Computed values

crystal, system, functional, remark, result
"freestanding ZrO2 membrane with (100) faces and 6 cation layers, derived from the polar oIII polymorph (Pca2_1)", "polar axis c, 1×2 cell, bare, doped with 1 Al for Zr and 1 interstitial H per 51 Å² cell, dopants in the middle layers", PBEsol on r²SCAN+rVV10 geometries, not checked against measurements; the doped film is only metastable, "dissolution energy of aluminium from α-alumina and H2O, with monoclinic ZrO2 as by-product 0.528 eV per Al; doping-induced change in vacuum-level offset (absolute value) 0.07 eV"
a free-standing (-111) film of 6 cation layers cut from monoclinic (P21/c) HfO2, "2×1 cell, bare, doped with 2 Al for Hf and 1 O vacancy per 87 Å² cell, dopants in the outermost cation layer", PBEsol on r²SCAN+rVV10 geometries, not checked against measurements, "dissolution energy of α-Al₂O₃ in the host, with monoclinic HfO2 expelled 0.657 eV per Al; E_vac offset change vs. undoped film (dopant-side face − far face) -0.43 eV"